DFT results

1. Cs4AuBr3 (space group No. 65): PET-OMAD-S (machine-learned potential) volume per atom 46.1 Å³ per atom